formula; case; functional; remark; result
transition state of sulfur in-diffusion at the (111) surface of molybdenum; 1.9 S atoms/nm², between its most stable site on the surface and that 2.15 to 4.3 Å deep; rev-vdW-DF2; the saddle leads to a state with a displaced host atom; "height of S above the clean surface's top atoms -3.63 Å; distance from S to the nearest Mo 2.18 Å; Bader charge of S -1.03 e"
single S_Si substitution 0.3 Å below the Si-terminated (021) surface of C49-TiSi₂; axes a < c < b, S relaxes off the site; rev-vdW-DF2; the real surface would probably be partly covered by its own adatoms; "height of S above the clean surface's top atoms 0.51 Å; displacement of S from the lattice site 1.71 Å; distance from S to the nearest Si 2.15 Å; distance from S to the nearest Ti 2.54 Å; Bader charge of S -1.12 e; largest displacement of a host atom 0.20 Å"
subsurface S_i in Nb(110); 1.6 S atoms/nm², most stable site 2.15 to 4.3 Å deep; rev-vdW-DF2; -; "height of S above the clean surface's top atoms -3.32 Å; distance from S to the nearest Nb 2.26 Å; Bader charge of S -1.43 e"
transition state for S diffusion into Si-terminated NiSi₂(111); 2.0 S atoms/nm², between its most stable site on the surface and that up to 2.58 Å deep; rev-vdW-DF2; the saddle leads to a state with a displaced host atom; "height of S above the clean surface's top atoms -1.97 Å; distance from S to the nearest Si 2.20 Å; distance from S to the nearest Ni 2.24 Å; Bader charge of S -1.10 e"